CaAg3 (R-3m, #166)
functional: r2SCAN
unscreened plasma energy of free electrons: 4.89 eV
least unscreened plasma energy over polarisations: 4.76 eV
lowest plasmon: 8.66 eV
plasmonic quality −ε1/ε2 at 633 nm: 3.1
sunlight absorbed by an opaque piece: 17 %
daylight through a 10 nm film: 54 %

pyrochlore Y2Hf2O7 (Fd-3m)
functional: GW (G0W0@r²SCAN)
computed band gap: 5.40 eV

ScAu5 (C2/m)
functional: r2SCAN
elastic constant (C11): 182 GPa
elastic constant (C12): 131 GPa
elastic constant (C13): 111 GPa
elastic constant (C22): 172 GPa
elastic constant (C23): 129 GPa
elastic constant (C33): 147 GPa

LuNiSi3 (Cmmm, #65)
functional: r2SCAN
mean Bader basin volume (Lu): 13.9 Å³
mean Bader basin volume (Ni): 14.7 Å³
mean Bader basin volume (Si): 16.5 Å³